DFT results

rock-salt indium monophosphide [Fm$\bar{3}$m, #225] (-1% biaxial strain in the (110) plane) was studied in HSE06 hybrid DFT, where its density of states within about 0.2 eV of the Fermi level equals 0.439 states/eV per atom, its mean Fermi velocity equals 7.661 10⁵ m/s, its energy relative to the unstrained cell equals 1.325 meV/atom and its mean in-plane stress, positive in tension equals -1.266 GPa. Within TM, Hf$_2$NZr [Immm, #71] (on the lattice of Hf2TiN) is found to have a density of states within about 0.2 eV of the Fermi level of 0.620 states/eV per atom and a mean Fermi velocity of 3.710 10⁵ m/s. SnTe$_3$ [P4/mmm, #123] was studied in WC (remark: doubtful: the k-mesh, or the interpolation on it, may be too coarse), where its density of states within about 0.2 eV of the Fermi level equals 0.485 states/eV per atom and its mean Fermi velocity equals 10.00 10⁵ m/s. CuGaSTe [P-3m1] was studied in vdW-DF3-opt2, where its density of states within about 0.2 eV of the Fermi level equals 0.658 states/eV per atom. Within AM05, AsC$_2$SeTi$_4$ [P$\bar{6}$m2, #187] is found to have a density of states within about 0.2 eV of the Fermi level of 0.454 states/eV per atom. Within DFT (PBEsol), Co$_3$Ga$_2$Ge [Cmmm, #65] (+2.4% shear strain between [100] and [001]) is found to have a density of states within about 0.2 eV of the Fermi level of 0.487 states/eV per atom, a spin polarisation near the Fermi level of 37.56 %, a largest spin moment on one atom of 0.534 μB, an energy relative to the unstrained cell of 1.859 meV/atom and a shear stress of 2.138 GPa. Within HSE12s, full-Heusler AlCo$_2$Mn (+1.6% biaxial strain in the (001) plane) is found to have a density of states within about 0.2 eV of the Fermi level of 0.254 states/eV per atom, a spin polarisation near the Fermi level of -6.19 % and a largest spin moment on one atom of 4.292 μB. AlIr$_3$Pb$_2$ [P4/mmm, #123] (on the lattice of Ir3Ga2Al) was studied in r2SCAN-L, where its density of states within about 0.2 eV of the Fermi level equals 0.781 states/eV per atom. Within optB88-vdW, ordered Hf$_{0.5}$Ti$_{0.5}$Se$_2$ [P2/m, #10] (at 4 GPa) is found to have a density of states within about 0.2 eV of the Fermi level of 0.241 states/eV per atom. Within DFT-LDA, ordered Ba$_{0.5}$Sr$_{0.5}$Mg$_2$ [F$\bar{4}$3m, #216] is found to have a density of states within about 0.2 eV of the Fermi level of 0.883 states/eV per atom. CuO [P42/mmc] (+1.5% biaxial strain in the (100) plane) was studied in r2SCAN meta-GGA, where its density of states within about 0.2 eV of the Fermi level equals 0.563 states/eV per atom, its mean Fermi velocity equals 2.895 10⁵ m/s, its energy relative to the unstrained cell equals 4.904 meV/atom and its mean in-plane stress, positive in tension equals 4.785 GPa. Within HSE06 hybrid DFT, CoTe$_2$ (cobalt ditelluride) [P$\bar{3}$m1, #164] is found to have a density of states within about 0.2 eV of the Fermi level of 0.334 states/eV per atom. Within optB88-vdW, HfSn$_2$Te$_6$ [P$\bar{3}$m1, #164] is found to have a density of states within about 0.2 eV of the Fermi level of 0.439 states/eV per atom. Within HSE06 hybrid DFT, Ag$_2$AuZn [I4/mmm, #139] (on the lattice of AuCu2Zn) is found to have a density of states within about 0.2 eV of the Fermi level of 0.208 states/eV per atom and a mean Fermi velocity of 15.59 10⁵ m/s. Mo6PtAl [Pm-3] was studied in HSE03, where its density of states within about 0.2 eV of the Fermi level equals 0.396 states/eV per atom. Within WC, C$_3$SiTiV [P3m1, #156] (+1.2% shear strain between [11-20] and [1-100]) is found to have a density of states within about 0.2 eV of the Fermi level of 0.433 states/eV per atom, an energy relative to the unstrained cell of 0.524 meV/atom and a shear stress of 1.203 GPa. Within WC, delta-tungsten mononitride (+1.5% shear strain between [0001] and [1-100]) is found to have a density of states within about 0.2 eV of the Fermi level of 0.508 states/eV per atom and a mean Fermi velocity of 7.151 10⁵ m/s. Within HSE06 hybrid DFT, PtNi3 [R-3m] (+3% shear strain between [1-100] and [0001]) (remark: doubtful: the cell isn't fully relaxed) is found to have a density of states within about 0.2 eV of the Fermi level of 0.304 states/eV per atom, a spin polarisation near the Fermi level of -22.50 %, a largest spin moment on one atom of 1.138 μB, an energy relative to the unstrained cell of 1.640 meV/atom and a shear stress of 2.255 GPa. Within SOGGA, CdIr$_7$ [Fm$\bar{3}$m, #225] (on the lattice of Ir7In) (remark: doubtful) is found to have a density of states within about 0.2 eV of the Fermi level of 0.806 states/eV per atom. Within vdW-DF-cx, Al$_2$LaSi$_2$ [P$\bar{3}$m1, #164] is found to have a density of states within about 0.2 eV of the Fermi level of 0.387 states/eV per atom. Within DFT-LDA, Au$_4$ScY$_3$ [P4/mmm, #123] is found to have a density of states within about 0.2 eV of the Fermi level of 0.671 states/eV per atom. Within optPBE-vdW, ordered Ga$_{0.75}$Al$_{0.25}$P$_{0.5}$Sb$_{0.5}$ [P3m1, #156] (+2% uniaxial strain along [11-20]) is found to have a density of states within about 0.2 eV of the Fermi level of 0.060 states/eV per atom, an energy relative to the unstrained cell of 2.521 meV/atom and a uniaxial stress, positive in tension of 1.595 GPa. Within vdW-DF-cx, TiZrZn2 [Fm-3m] is found to have a density of states within about 0.2 eV of the Fermi level of 0.348 states/eV per atom. AgAuSc$_2$ [P4/mmm, #123] was studied in vdW-DF-cx, where its density of states within about 0.2 eV of the Fermi level equals 0.778 states/eV per atom and its mean Fermi velocity equals 4.165 10⁵ m/s. Within optB86b-vdW, Co$_2$FeNPd [P4/mmm, #123] (+3.38% shear strain between [110] and [001]) is found to have a density of states within about 0.2 eV of the Fermi level of 0.951 states/eV per atom, a spin polarisation near the Fermi level of -59.76 %, a largest spin moment on one atom of 2.642 μB, an energy relative to the unstrained cell of 3.160 meV/atom and a shear stress of 2.737 GPa. TaNi2Cu [Pmmm] was studied in OFR2, where its density of states within about 0.2 eV of the Fermi level equals 0.720 states/eV per atom and its mean Fermi velocity equals 3.580 10⁵ m/s. Hf$_3$Se$_4$Te$_2$ [C2/m, #12] (-4.5% biaxial strain in the (100) plane, other dimensions held) was studied in MGGAC, where its density of states within about 0.2 eV of the Fermi level equals 0.095 states/eV per atom. TiWInC [P-6m2] was studied in r2SCAN+SOC, where its density of states within about 0.2 eV of the Fermi level equals 0.468 states/eV per atom. CoSi (cobalt monosilicide) [Immm, #71] (+3.38% shear strain between [010] and [001]) was studied in DFT (PBEsol), where its density of states within about 0.2 eV of the Fermi level equals 0.568 states/eV per atom, its mean Fermi velocity equals 2.869 10⁵ m/s, its energy relative to the unstrained cell equals 5.730 meV/atom and its shear stress equals 4.762 GPa. Within DFT-LDA, Sc2Ni2Si [Immm] is found to have a density of states within about 0.2 eV of the Fermi level of 0.784 states/eV per atom. AuPb [P2$_1$/m, #11] was studied in r2SCAN meta-GGA, where its density of states within about 0.2 eV of the Fermi level equals 0.414 states/eV per atom. Within HSE06 hybrid DFT, ZrV4W [F-43m] is found to have a density of states within about 0.2 eV of the Fermi level of 1.072 states/eV per atom, an elastic constant C11 of 179.3 GPa, an elastic constant C12 of 221.6 GPa and an elastic constant C44 of 29.10 GPa.